At the r2SCAN meta-GGA level, an O atom (bonded to 2 In and 2 Zn; 2.82 Å from the defect) at an O vacancy holding one H (charge +1; as H on metal; the missing O was bonded to 2 In and 1 Zn; nearest metals Zn at 1.8 Å, In at 2.0 Å, In at 2.3 Å, In at 3.3 Å and Zn at 3.5 Å) in amorphous In-Ga-Zn-O (In:Ga:Zn = 2:1:3) (remark: such values missed their lab check; a learned potential made the glass) shows a quadrupole coupling C_Q of ¹⁷O of -1.96 MHz and a field-gradient asymmetry η of 0.50.
According to r2SCAN meta-GGA, an O atom (bonded to 2 In and 2 Zn; 2.70 Å from the defect) at an O vacancy (charge 0; the missing O was bonded to 3 In; nearest metals In at 1.8 Å, In at 1.9 Å, In at 2.5 Å, In at 3.2 Å and Zn at 3.5 Å) in amorphous In-Ga-Zn-O (In:Ga:Zn = 2:1:2) (remark: not checked against measurements; a learned potential made the glass; with the core hole its sign may differ) has an initial-state O 1s binding-energy shift (relative to its element's mean in the defect-free film) of 0.33 eV and an initial-state O 1s binding-energy shift (relative to the same atom without the defect) of 0.21 eV.
According to PBEsol on r2SCAN geometries, H interstitial at the (0001) I2 stacking fault in cadmium selenide (CdSe) in P63mc (charge state +1) (remark: not checked against measurements) has a segregation energy (on the lowest site in the fault, negative if bound, from the side of the polar fault on which the guest's energy is lower) of 0.011 eV and a segregation energy (on the lowest site near the fault, negative if bound, from the side of the polar fault on which the guest's energy is lower) of -0.007 eV.
According to RPBE//r2SCAN+rVV10, the etch step *RuF4 + *F → RuF5(g) (the Ru is an adatom, and takes F from the terrace) on Ru(0001) with 1.0×10¹⁴ F/cm² on its terrace (1.01 nm^2 surface supercell) (remark: not checked against measurements; its electronic state is in doubt; other bonds change too) has an activation barrier of 0.83 eV.
According to r2SCAN meta-GGA, the C–C complex (C(Si)–C(i)) in 4H-silicon carbide in P63mc (4H polytype, charge +2, Cs symmetry, local vibrational mode: the 2nd highest of 5) has a share of the mode's kinetic energy (on the other of the defect's two C) of 0.56, a share of the mode's kinetic energy (on a C 1.46 Å from the defect's C, the higher in share of 2 such) of 0.20, a share of the mode's kinetic energy (on a C 1.46 Å from the defect's C, the lower in share of 2 such) of 0.20 and an angle of the motion from the c axis (for the other of the defect's two C) of 90 degrees.
At the CCSD(T)//ωB97X-D3(BJ) level, the H-loss channel forming MoH5⁻ in DEA to gaseous MoH6 (remark: not checked against measurements) shows a thermochemical threshold energy at 0 K of 1.07 eV.
At the r2SCAN+rVV10//rev-vdW-DF2 level, the reaction SiCl2F* → SiCl2* + F* on Si-terminated C49-TiSi2(021) (axes a < c < b) (remark: the same calculation in rev-vdW-DF2 missed its lab check) shows an activation barrier from the adsorbed reactant of 0.97 eV.
At the r2SCAN meta-GGA level, a free-standing 3.07 nm thick (111) film of Al3Sc in Pm-3m (13 atomic layers, with 3.5 H atoms/nm² adsorbed in an ordered layer on the top face, 300 K, current along [1-21]) (remark: not checked against measurements) shows a ballistic conductance per width of 14.1 G₀/nm, a ballistic conductance per cross-sectional area of 0.357 ×10¹⁵ S/m², a ratio to the bulk's ballistic conductance per area of 0.634, a ratio to the bulk's conductivity (at the same constant relaxation time) of 0.447 and a ratio to the clean film's ballistic conductance (along the same crystal direction) of 0.975.
At the r2SCAN+rVV10 level, the reaction N-H* + MoCl5 → N-MoCl4* + HCl at a full inhibitor layer of HCOOH (bound by HCOOH + NH2* → CHO2* + NH3; 4.3 per nm²) on a-Si3N4 with an areal density of 4.3 per nm² for NH2 and 4.3 per nm² for NH (simulation cell cross-section 1.16 nm²) (remark: one patch of a glass that a learned potential made; the slab has a lower form) shows a Bader charge of the reacting N atom at the transition state of -1.89 e, a Bader charge of the reacting H atom at the transition state of 0.41 e, a Bader charge of the reacting Mo atom at the transition state of 2.08 e and a Bader charge of the reacting Cl atom at the transition state of -0.48 e.
According to TASK, L1₂-ordered AgPt3 (remark: not checked against measurements) has a product ρλ of resistivity and mean free path (constant mean free path) of 6.99 ×10⁻¹⁶ Ω m².
At the harmonic transition-state theory on r2SCAN+rVV10//rev-vdW-DF2 level, the reaction RhCp(CO)2* → RhCp(CO)* + CO* on Rh(211) (remark: the same calculation in rev-vdW-DF2 missed its lab check on barriers; a lower path, on which other bonds change too, may exist; the barrier may be far too high, as the path may not begin at the reactant's lowest pose; it probably has a faster way to split; the slab's lower magnetic state isn't used) shows a log10 of the backward rate constant in s⁻¹ (300 °C, per site at unit coverages) of 3.7 and a log10 of the reaction probability per collision from the gas (300 °C) of 0.0.
At the LAK with a full core hole on r2SCAN geometries level, an O atom (neighbours Ga at 1.82 Å (which has 4 O), Zn at 2.04 Å (5 O), In at 2.10 Å (5 O)) in InGaZnO4 in the amorphous phase (sample 5, generated by quenching, no defect introduced, smeared by 1 eV, energy axis anchored to the peak position measured for ZnO) (remark: not checked against measurements; a learned potential made the glass) shows a peak cross-section of the O K-edge absorption (1st of 4 peaks) of 0.91 Mb, a peak cross-section of the O K-edge absorption (2nd of 4 peaks) of 0.90 Mb, a peak cross-section of the O K-edge absorption (3rd of 4 peaks) of 0.87 Mb and a peak cross-section of the O K-edge absorption (4th of 4 peaks) of 0.42 Mb.
At the optB88-vdW//rev-vdW-DF2 level, dissociation of adsorbed AlCl2F into AlCl2* and F* on Al-terminated Al3Ta(110) (remark: this method puts whole depositions too far uphill) shows a reaction energy (each species adsorbed separately) of 0.75 eV.
At the r2SCAN-D4//PBE0-D3(BJ) level, the gas-phase reaction Mo(OH)4 → Mo(OH)3 + OH (remark: not checked against measurements) shows a bond dissociation enthalpy at 298 K of 358.1 kJ/mol.
According to DFT (PBEsol), Be/Si co-substituted wurtzite GaN with cation-site fractions of 25% Be and 25% Si (σ = 0, single SQS configuration, Ga24Be12Si12N48) (remark: not checked against measurements) has a lattice constant a of 3.037 Å and a lattice constant c of 4.942 Å.
According to r2SCAN-D4//ωB97X-D3(BJ), the gas-phase dissociative ionization e⁻ + Ir(C5Me5)(CO) → Ir(C5Me5)⁺ + CO + 2 e⁻ (remark: not checked against measurements; a ground state's spin is unsure) has a thermochemical threshold energy at 0 K of 8.97 eV.
According to r2SCAN meta-GGA, Al replacing Sc (Al(Sc)) in bixbyite scandium oxide (charge 0, on the Sc site with 6 O at 2.12 Å, atom: O with 1 Al at 1.97 Å and 3 Sc at 2.10 to 2.16 Å, 2.0 Å from the defect) has a Bader charge of O (ground state) of -1.46 e and a change in the Bader charge of O (from the perfect crystal) of -0.08 e.
According to transition-state theory on r2SCAN+rVV10, the reaction Mo(NtBu)2(NMe2)2 → Mo(NtBu)2(NMe2)* + NMe2* (Mo(NtBu)2(NMe2)2 = bis(tert-butylimido)bis(dimethylamido)molybdenum) at a full inhibitor layer of acetic acid (bound by AcOH → C2H3O2* + ½ H2; 7.4 per nm²), less one molecule per cell, on bare tungsten(110) (in-plane cell area 1.48 nm², pressure of the gas 10 Pa) (remark: not checked against measurements; from a constrained structure, not a true saddle; the inhibitors move aside, over an unknown barrier; with estimated vibrations) has a Arrhenius activation energy of the reaction from the adsorbed state (250 °C) of 4.35 eV, a log10 of the prefactor of the reaction from the adsorbed state in s⁻¹ (250 °C) of 9.3, a log10 of the rate constant of the reaction from the adsorbed state in s⁻¹ (250 °C) of -32.7 and a log10 of the reaction probability per collision (250 °C) of -47.6.
According to rev-vdW-DF2, adsorbed SiHCH3 on Si-terminated tetragonal MoSi2(112) has a net Bader charge on the adsorbate of 0.23 e, a work function change on adsorption (one adsorbate per 1.24 nm²) of -0.14 eV and a highest harmonic wavenumber of the adsorbate of 3016 cm-1.
At the harmonic transition-state theory on r2SCAN+rVV10//rev-vdW-DF2 level, SiHBr2(ads) → SiBr2(ads) + H(ads) on Si-terminated tetragonal WSi2(112) (remark: the same calculation in rev-vdW-DF2 missed its lab check on barriers) shows a log10 of the forward rate constant in s⁻¹ (200 °C) of 6.5, a log10 of the forward rate constant in s⁻¹ (300 °C) of 7.5, a log10 of the forward rate constant in s⁻¹ (400 °C) of 8.2 and a log10 of the backward rate constant in s⁻¹ (300 °C, per site at unit coverages) of 3.5.
According to CCSD(T)//ωB97X-D3(BJ), the gas-phase dissociative electron attachment e⁻ + AlH2(NEtMe2) → AlH2⁻ + NEtMe2 (remark: not checked against measurements) has a thermochemical threshold energy at 0 K of 0.11 eV.
According to r2SCAN meta-GGA, P on Si's site in HfSiO4 in I41/amd (net spin 1 μB at charge 0 and 0 μB at charge -1) (remark: one charge is never the lowest (negative U); it has rearranged away from the named sites) has a mass-weighted displacement ΔQ between the charge states (0/-1) of 7.53 amu^½ Å and a largest displacement of an atom between the charge states (0/-1) of 0.97 Å.
According to DFT (PBEsol), Mo_4 cluster adsorbed on Ta(110) (unreacted with the surface) (remark: the same calculation in r2SCAN+rVV10 missed its lab check) has an energy of the heaped or upright form less the flat-lying form of 2.04 eV.
According to r2SCAN+rVV10//rev-vdW-DF2, the sublimation reaction 1/4 W4Cl16S4(s) = WCl4S(g) (P21/c molecular crystal with 2 formula units in the primitive unit cell) (remark: the same calculation in rev-vdW-DF2 missed its lab check on differences between like compounds) has a static sublimation energy (no vibrations) of 86.1 kJ/mol and a sublimation enthalpy at 298 K of 81.2 kJ/mol.
According to r2SCAN+rVV10 on rescaled rev-vdW-DF2 geometries, Si-doped stepped Mo(321) (one dopant atom on the Mo site 2.3 Å below the surface) (remark: the same calculation in rev-vdW-DF2 missed its lab check on pure metals) has a substitution energy (Si taken from solid Si, Mo returned to solid Mo) of -0.41 eV and a segregation energy (from the like site 4.0 Å deep, negative if this site is favored) of 0.00 eV.
At the ωB97M(2)//PBE0-D3(BJ) level, the gas-phase reaction Co(acnac)2 → Co(acnac) + acnac (acnac: 4-methylamino-3-penten-2-onato) (remark: not checked against measurements; a ground state's spin is unsure) shows a bond dissociation enthalpy at 298 K of 413.5 kJ/mol.
At the optB88-vdW//rev-vdW-DF2 level, the CH2OH* ⟶ CH2* + OH* dissociation on the mixed Ru/Si-terminated (110) facet of RuSi (CsCl type) (remark: not checked against measurements) shows a reaction energy (each species adsorbed separately) of -0.58 eV.
According to r2SCAN-D4//PBE0-D3(BJ), the gas-phase reaction cyclo[CH(CH2CH3)CH2CH2CH2CH2] → cyclo[CH(CH2)CH2CH2CH2CH2] + CH3 (remark: not checked against measurements) has a reaction enthalpy at 298 K of 336.2 kJ/mol.
At the transition-state theory on HSE06-D3(BJ)//r2SCAN+rVV10 with a CCSD(T) cluster correction level, the etch step (*Ge)(*GeH)2GeH + HBr(g) → (*Ge)(*GeH)2GeBr + H2(g) (HBr replacing H) on H/Ge(110) at a coverage of one H on every top-layer Ge atom (supercell cross-section 1.36 nm²) (remark: r2SCAN+rVV10 missed its lab check on barriers) shows a log10 of the rate of crossing the barrier in s⁻¹ (from the gas at 1 Torr, per free site, 25 °C) of -18.9, a log10 of the rate of crossing the barrier in s⁻¹ (from the gas at 1 Torr, per free site, 250 °C) of -9.3, a log10 of the rate of crossing the barrier in s⁻¹ (from the gas at 1 Torr, per free site, 600 °C) of -4.1, a log10 of the rate constant of crossing the barrier in s⁻¹ (from the adsorbed state, 25 °C) of -11.8 and a log10 of the rate constant of crossing the barrier in s⁻¹ (from the adsorbed state, 250 °C) of -1.3.
At the r2SCAN+rVV10 level, EtOH adsorbed on amorphous SiO2 with 4.1 OH per nm² (coverage 0.69 per nm², intact) (remark: one small patch, and a learned potential made the glass; the surface is metastable, as it has a lower form) shows a deformation energy of the surface of 0.10 eV, a deformation energy of the adsorbate of 0.02 eV, an interaction energy of the deformed adsorbate and surface of -1.12 eV and a nonlocal dispersion term of the adsorption energy of -0.24 eV.
According to HSE06 hybrid DFT, the Si–vacancy complex (Si(Ga)–v(In)) in CuAu-I ordered In0.5Ga0.5As in P-4m2 (chemically ordered alloy, most stable configuration at every charge state) (remark: not checked against measurements) has a relaxation volume (charge 0) of -27.3 Å³, a slope of the formation energy with tensile biaxial strain in the (001) plane (charge 0) of 211 meV/%, a slope of the formation energy with tensile strain under uniaxial stress along [100] of the tetragonal cell (charge 0, minimum over orientations) of 88 meV/% and a slope of the formation energy with tensile strain under uniaxial stress along [100] of the tetragonal cell (charge 0, maximum over orientations) of 118 meV/%.
According to HISS, Ni replacing In (Ni(In)) in c-indium oxide (In site with 6 O ligands, mean bond length 2.18 Å, net spin moment 0 μB when the charge is +1 and 1 μB when it is 0) (remark: this method missed its lab check) has a transition level above valence band (+1/0) of 1.13 eV and a transition level below conduction band (+1/0) of 2.41 eV.